formula; symmetry; system; method; remark; surface energy [J/m²]
MoRu7; P-6m2; (20-21) surface; DFT (r2SCAN); -; 3.1
ZrTiN2; R-3m; (10-14) surface; DFT (PBEsol); -; 1.5
V6Sc4C9; No. 12; (510) face; DFT (r2SCAN); -; 1.4
Li2Nb4O11; C2/c; (311) surface; DFT (r2SCAN); -; 0.9
ZnTl3Cl5; No. 140; (114) face; r2SCAN+rVV10; perhaps lowered by a distortion; 0.3
PtCuBe2; P4/mmm; (110) surface; DFT (r2SCAN); -; 1.9
Au11Ni6Ge7; No. 4; (001) face, NSP calculation; DFT (r2SCAN); -; 0.7
Co8V5Ti3Li3Si8; No. 25; (121) face, NSP calculation; DFT (r2SCAN); may be polar; 2.5
MnCo2N3; No. 44; (051) face; DFT (r2SCAN); -; 1.5
Pt2SmGe2; No. 129; (201) face; DFT (r2SCAN); -; 1.2
Ba3Ta4O12; Im-3m; (411) surface; DFT (r2SCAN); -; 1.2
Sn4Co3; No. 12; (20-1) face; DFT (r2SCAN); -; 1.0